At the BEEF-vdW level, the (001) surface of MgScGa in No. 62 (8.3 Å film) shows a density of states within about 0.2 eV of the Fermi energy of 1.107 states/eV per atom.